DFT results

- PdNiSi2 in P4/mmm, tetragonal, constrained to the PdNiGa2 lattice: DFT-HSE06 calculated electronic band gap 0.00 eV
- Al3AsSb2 in P3m1, trigonal, -1.6% equibiaxial strain in (0001): r2SCAN+D3(BJ) calculated electronic band gap 0.93 eV
- TeS2 in R-3m, rhombohedral: rev-vdW-DF2 calculated electronic band gap 0.31 eV
- Ca2FeO3 in Immm: BEEF-vdW (remark: not the ground state) calculated electronic band gap 0.25 eV
- scheelite ZrGeO4, +0.75% equibiaxial strain in (001): DSH calculated electronic band gap 6.94 eV
- coloradoite (HgTe), -1% axial strain in the [110] direction: DFT-r2SCAN calculated electronic band gap 0.00 eV [experiment: unstrained HgTe (zincblende, F-43m): band gap = 0.0 eV (298 K, zero-gap, direct)]
- Na2HgBr4 in Cmmm, orthorhombic: BEEF-vdW calculated electronic band gap 1.84 eV
- Pd4S in P-421c, tetragonal: r2SCAN+SOC calculated electronic band gap 0.00 eV
- half-Heusler HfPdSn in F-43m, +2.4% biaxial strain in the (111) plane, other dimensions held: revM11 calculated electronic band gap 3.91 eV
- In7N2P4As in R3m, rhombohedral, -2.25% [11-20] uniaxial strain, lateral dimensions fixed: DFT-HSE06 calculated electronic band gap 0.26 eV
- ordered In0.25Ga0.5Al0.25P0.5As0.5 in Cm, monoclinic: DSH calculated electronic band gap 1.88 eV
- BaHOBr in P3m1, trigonal: DFT-PBEsol calculated electronic band gap 3.83 eV
- K2MgGeTe4 in I-42m, tetragonal: DFT (LDA) calculated electronic band gap 0.63 eV
- TiSn2S3Se3 in P3m1, trigonal, constrained to the ZrSn2S3Se3 lattice: rVV10 calculated electronic band gap 0.27 eV
- HfTe2 in P63mc, hexagonal, under 6 GPa pressure: LDA (VWN) calculated electronic band gap 0.00 eV
- Mg4Bi2AsPO12 in Amm2, orthorhombic: PBEsol+D3(BJ) calculated electronic band gap 3.48 eV